DFT results

Calculations on the (La_Al + Mg_Al) complex in α-alumina (R-3c) (charge 0, spin 1/2, about C1 symmetry, nucleus: O with 4 Al at 1.85 to 1.98 Å, 2.58 Å from the atom with the most spin) with HSE06 yield a principal ¹⁷O hyperfine value (smallest in size) of 1.10 MHz, a principal ¹⁷O hyperfine value (middle in size) of 1.15 MHz, a principal ¹⁷O hyperfine value (largest in size) of -10.4 MHz and a core-polarization part of the isotropic ¹⁷O hyperfine coupling of 2.98 MHz. Calculations on Y on Hf's site next to interstitial Cu in monoclinic HfO2 (P21/c) (charge +1, spin 1/2, about C1 symmetry, nucleus: O with 1 Cu at 1.91 Å and 3 Hf at 2.13 to 2.19 Å, 1.91 Å from the atom with the most spin) with HSE06 yield a principal ¹⁷O hyperfine value (smallest in size) of -16.3 MHz, a principal ¹⁷O hyperfine value (middle in size) of -16.4 MHz, a principal ¹⁷O hyperfine value (largest in size) of -66.8 MHz and a core-polarization part of the isotropic ¹⁷O hyperfine coupling of 13.4 MHz.